Computed values

La4ScTe5 (R-3m, No. 166) | r²SCAN+rVV10 | plasma frequency ωp 4.30 eV | square root of the mean-square Fermi velocity 5.74 ×10⁵ m/s | electrical resistivity times electron MFP 16.6 ×10⁻¹⁶ Ω m² | lowest Drude plasma frequency 4.19 eV | maximum Drude plasma frequency 4.49 eV | resistivity × MFP along the best axis 15.7 ×10⁻¹⁶ Ω m²
Ag4Ba2Sr3 (P21/c, No. 14) | r2SCAN | plasma frequency ωp 2.09 eV | square root of the mean-square Fermi velocity 3.07 ×10⁵ m/s | electrical resistivity times electron MFP 36.6 ×10⁻¹⁶ Ω m² | lowest Drude plasma frequency 1.86 eV | maximum Drude plasma frequency 2.22 eV | resistivity × MFP along the best axis 33.0 ×10⁻¹⁶ Ω m²
ZrVRu (Imma) | r2SCAN | plasma frequency ωp 3.97 eV | square root of the mean-square Fermi velocity 3.62 ×10⁵ m/s | electrical resistivity times electron MFP 11.6 ×10⁻¹⁶ Ω m² | lowest Drude plasma frequency 3.72 eV | maximum Drude plasma frequency 4.34 eV | resistivity × MFP along the best axis 10.1 ×10⁻¹⁶ Ω m²
As4RhSi4 (P1, No. 1) | r2SCAN | plasma frequency ωp 3.05 eV | square root of the mean-square Fermi velocity 4.65 ×10⁵ m/s | electrical resistivity times electron MFP 26.7 ×10⁻¹⁶ Ω m² | lowest Drude plasma frequency 2.63 eV | maximum Drude plasma frequency 3.34 eV | resistivity × MFP along the best axis 23.0 ×10⁻¹⁶ Ω m²
FeO6PdSr2 (R-3, No. 148) | r²SCAN+U | plasma frequency ωp 1.30 eV | square root of the mean-square Fermi velocity 1.34 ×10⁵ m/s | electrical resistivity times electron MFP 42.3 ×10⁻¹⁶ Ω m² | lowest Drude plasma frequency 1.22 eV | maximum Drude plasma frequency 1.33 eV | resistivity × MFP along the best axis 39.6 ×10⁻¹⁶ Ω m²
RuAl5 (I4/mcm) | r2SCAN | plasma frequency ωp 3.54 eV | square root of the mean-square Fermi velocity 4.29 ×10⁵ m/s | electrical resistivity times electron MFP 17.8 ×10⁻¹⁶ Ω m² | lowest Drude plasma frequency 3.53 eV | maximum Drude plasma frequency 3.55 eV | resistivity × MFP along the best axis 17.3 ×10⁻¹⁶ Ω m²
NbS2Sn (P63/mmc, No. 194) | r2SCAN | plasma frequency ωp 4.25 eV | square root of the mean-square Fermi velocity 7.52 ×10⁵ m/s | electrical resistivity times electron MFP 24.3 ×10⁻¹⁶ Ω m² | lowest Drude plasma frequency 2.20 eV | maximum Drude plasma frequency 4.97 eV | resistivity × MFP along the best axis 18.3 ×10⁻¹⁶ Ω m²
Ag3AlCa2 (Fmmm, No. 69) | r2SCAN | plasma frequency ωp 4.62 eV | square root of the mean-square Fermi velocity 5.16 ×10⁵ m/s | electrical resistivity times electron MFP 14.9 ×10⁻¹⁶ Ω m² | lowest Drude plasma frequency 4.36 eV | maximum Drude plasma frequency 4.79 eV | resistivity × MFP along the best axis 13.6 ×10⁻¹⁶ Ω m²
CaLa2Ni3Pt6 (R-3m, No. 166) | r2SCAN | plasma frequency ωp 2.95 eV | square root of the mean-square Fermi velocity 3.50 ×10⁵ m/s | electrical resistivity times electron MFP 21.1 ×10⁻¹⁶ Ω m² | lowest Drude plasma frequency 2.44 eV | maximum Drude plasma frequency 3.18 eV | resistivity × MFP along the best axis 19.3 ×10⁻¹⁶ Ω m²
Co3Ga8Rh2 (Cmmm, No. 65) | r2SCAN | plasma frequency ωp 4.43 eV | square root of the mean-square Fermi velocity 5.27 ×10⁵ m/s | electrical resistivity times electron MFP 14.0 ×10⁻¹⁶ Ω m² | lowest Drude plasma frequency 3.43 eV | maximum Drude plasma frequency 5.23 eV | resistivity × MFP along the best axis 10.3 ×10⁻¹⁶ Ω m²
CrIr12Mn3 (P4/mmm, No. 123) | r2SCAN | plasma frequency ωp 4.97 eV | square root of the mean-square Fermi velocity 3.99 ×10⁵ m/s | electrical resistivity times electron MFP 8.78 ×10⁻¹⁶ Ω m² | lowest Drude plasma frequency 3.81 eV | maximum Drude plasma frequency 5.45 eV | resistivity × MFP along the best axis 7.34 ×10⁻¹⁶ Ω m²
BaPdPtSn2 (P4/nmm, No. 129) | r2SCAN | plasma frequency ωp 4.02 eV | square root of the mean-square Fermi velocity 5.40 ×10⁵ m/s | electrical resistivity times electron MFP 18.0 ×10⁻¹⁶ Ω m² | lowest Drude plasma frequency 2.95 eV | maximum Drude plasma frequency 4.46 eV | resistivity × MFP along the best axis 14.2 ×10⁻¹⁶ Ω m²
Ga2La2Si (C2/m, No. 12) | r2SCAN | plasma frequency ωp 2.71 eV | square root of the mean-square Fermi velocity 3.41 ×10⁵ m/s | electrical resistivity times electron MFP 24.5 ×10⁻¹⁶ Ω m² | lowest Drude plasma frequency 2.50 eV | maximum Drude plasma frequency 3.00 eV | resistivity × MFP along the best axis 19.5 ×10⁻¹⁶ Ω m²
PrRu2P2 (I4/mmm) | r2SCAN | plasma frequency ωp 4.81 eV | square root of the mean-square Fermi velocity 6.32 ×10⁵ m/s | electrical resistivity times electron MFP 13.6 ×10⁻¹⁶ Ω m² | lowest Drude plasma frequency 4.11 eV | maximum Drude plasma frequency 5.97 eV | resistivity × MFP along the best axis 8.92 ×10⁻¹⁶ Ω m²
Ni4Sc3Si2Sn2 (Immm, No. 71) | r2SCAN | plasma frequency ωp 2.62 eV | square root of the mean-square Fermi velocity 3.07 ×10⁵ m/s | electrical resistivity times electron MFP 24.2 ×10⁻¹⁶ Ω m² | lowest Drude plasma frequency 2.21 eV | maximum Drude plasma frequency 3.25 eV | resistivity × MFP along the best axis 17.0 ×10⁻¹⁶ Ω m²
CuNi14Rh (Amm2, No. 38) | r2SCAN | plasma frequency ωp 4.98 eV | square root of the mean-square Fermi velocity 2.89 ×10⁵ m/s | electrical resistivity times electron MFP 8.31 ×10⁻¹⁶ Ω m² | lowest Drude plasma frequency 4.57 eV | maximum Drude plasma frequency 5.18 eV | resistivity × MFP along the best axis 7.55 ×10⁻¹⁶ Ω m²
AuCd-type IrMo | r2SCAN | plasma frequency ωp 6.85 eV | square root of the mean-square Fermi velocity 6.38 ×10⁵ m/s | electrical resistivity times electron MFP 7.03 ×10⁻¹⁶ Ω m² | lowest Drude plasma frequency 6.56 eV | maximum Drude plasma frequency 7.34 eV | resistivity × MFP along the best axis 5.94 ×10⁻¹⁶ Ω m²
CaGa2LaZn2 (P-3m1, No. 164) | r2SCAN | plasma frequency ωp 3.94 eV | square root of the mean-square Fermi velocity 5.55 ×10⁵ m/s | electrical resistivity times electron MFP 18.5 ×10⁻¹⁶ Ω m² | lowest Drude plasma frequency 3.52 eV | maximum Drude plasma frequency 4.67 eV | resistivity × MFP along the best axis 13.7 ×10⁻¹⁶ Ω m²
V3Ni7 (C2/m) | r2SCAN | plasma frequency ωp 2.30 eV | square root of the mean-square Fermi velocity 1.90 ×10⁵ m/s | electrical resistivity times electron MFP 20.4 ×10⁻¹⁶ Ω m² | lowest Drude plasma frequency 1.47 eV | maximum Drude plasma frequency 2.77 eV | resistivity × MFP along the best axis 15.7 ×10⁻¹⁶ Ω m²
NiO4Pt (I41md, No. 109) | r²SCAN+U | plasma frequency ωp 2.12 eV | square root of the mean-square Fermi velocity 2.24 ×10⁵ m/s | electrical resistivity times electron MFP 26.2 ×10⁻¹⁶ Ω m² | lowest Drude plasma frequency 1.60 eV | maximum Drude plasma frequency 2.34 eV | resistivity × MFP along the best axis 21.8 ×10⁻¹⁶ Ω m²
Au3Pd4Zn (I4/mmm, No. 139) | r2SCAN | plasma frequency ωp 5.22 eV | square root of the mean-square Fermi velocity 5.71 ×10⁵ m/s | electrical resistivity times electron MFP 12.4 ×10⁻¹⁶ Ω m² | lowest Drude plasma frequency 5.03 eV | maximum Drude plasma frequency 5.32 eV | resistivity × MFP along the best axis 11.8 ×10⁻¹⁶ Ω m²
AgAuS4Ta2 (P-3m1, No. 164) | r2SCAN | plasma frequency ωp 1.42 eV | square root of the mean-square Fermi velocity 3.48 ×10⁵ m/s | electrical resistivity times electron MFP 88.7 ×10⁻¹⁶ Ω m² | lowest Drude plasma frequency 1.32 eV | maximum Drude plasma frequency 1.47 eV | resistivity × MFP along the best axis 77.0 ×10⁻¹⁶ Ω m²
AgMg6Pt2 (P-3m1, No. 164) | r2SCAN | plasma frequency ωp 6.37 eV | square root of the mean-square Fermi velocity 8.89 ×10⁵ m/s | electrical resistivity times electron MFP 11.2 ×10⁻¹⁶ Ω m² | lowest Drude plasma frequency 5.81 eV | maximum Drude plasma frequency 6.64 eV | resistivity × MFP along the best axis 10.5 ×10⁻¹⁶ Ω m²
HfCrZn11 (C2/m) | r2SCAN | plasma frequency ωp 3.26 eV | square root of the mean-square Fermi velocity 4.90 ×10⁵ m/s | electrical resistivity times electron MFP 25.1 ×10⁻¹⁶ Ω m² | lowest Drude plasma frequency 2.82 eV | maximum Drude plasma frequency 3.70 eV | resistivity × MFP along the best axis 20.4 ×10⁻¹⁶ Ω m²
B2LaRh2 (I4/mmm, No. 139) | r2SCAN | plasma frequency ωp 4.16 eV | square root of the mean-square Fermi velocity 5.84 ×10⁵ m/s | electrical resistivity times electron MFP 17.2 ×10⁻¹⁶ Ω m² | lowest Drude plasma frequency 3.71 eV | maximum Drude plasma frequency 4.94 eV | resistivity × MFP along the best axis 11.6 ×10⁻¹⁶ Ω m²
AuPd6Zn5 (Immm, No. 71) | r2SCAN | plasma frequency ωp 6.17 eV | square root of the mean-square Fermi velocity 10.2 ×10⁵ m/s | electrical resistivity times electron MFP 13.6 ×10⁻¹⁶ Ω m² | lowest Drude plasma frequency 5.28 eV | maximum Drude plasma frequency 7.33 eV | resistivity × MFP along the best axis 9.71 ×10⁻¹⁶ Ω m²
Ni3Al2 (P63/mmc) | r2SCAN | plasma frequency ωp 2.30 eV | square root of the mean-square Fermi velocity 3.33 ×10⁵ m/s | electrical resistivity times electron MFP 34.9 ×10⁻¹⁶ Ω m² | lowest Drude plasma frequency 2.11 eV | maximum Drude plasma frequency 2.64 eV | resistivity × MFP along the best axis 30.7 ×10⁻¹⁶ Ω m²
Ta3Mo4 (R-3m) | r2SCAN | plasma frequency ωp 6.23 eV | square root of the mean-square Fermi velocity 7.53 ×10⁵ m/s | electrical resistivity times electron MFP 9.85 ×10⁻¹⁶ Ω m² | lowest Drude plasma frequency 5.69 eV | maximum Drude plasma frequency 6.49 eV | resistivity × MFP along the best axis 9.17 ×10⁻¹⁶ Ω m²
AlGa2Ir (Cmcm, No. 63) | r2SCAN | plasma frequency ωp 4.74 eV | square root of the mean-square Fermi velocity 6.60 ×10⁵ m/s | electrical resistivity times electron MFP 15.2 ×10⁻¹⁶ Ω m² | lowest Drude plasma frequency 3.69 eV | maximum Drude plasma frequency 5.24 eV | resistivity × MFP along the best axis 12.5 ×10⁻¹⁶ Ω m²
AgCa2In3 (Pmm2, No. 25) | r2SCAN | plasma frequency ωp 4.93 eV | square root of the mean-square Fermi velocity 8.21 ×10⁵ m/s | electrical resistivity times electron MFP 18.0 ×10⁻¹⁶ Ω m² | lowest Drude plasma frequency 3.12 eV | maximum Drude plasma frequency 7.10 eV | resistivity × MFP along the best axis 9.91 ×10⁻¹⁶ Ω m²
Bi3CaRh (Amm2, No. 38) | r²SCAN+rVV10 | plasma frequency ωp 3.92 eV | square root of the mean-square Fermi velocity 5.69 ×10⁵ m/s | electrical resistivity times electron MFP 19.4 ×10⁻¹⁶ Ω m² | lowest Drude plasma frequency 3.58 eV | maximum Drude plasma frequency 4.52 eV | resistivity × MFP along the best axis 15.0 ×10⁻¹⁶ Ω m²
LaNi2ScSn2 (P-3m1, No. 164) | r2SCAN | plasma frequency ωp 3.68 eV | square root of the mean-square Fermi velocity 5.17 ×10⁵ m/s | electrical resistivity times electron MFP 19.3 ×10⁻¹⁶ Ω m² | lowest Drude plasma frequency 3.39 eV | maximum Drude plasma frequency 3.81 eV | resistivity × MFP along the best axis 18.3 ×10⁻¹⁶ Ω m²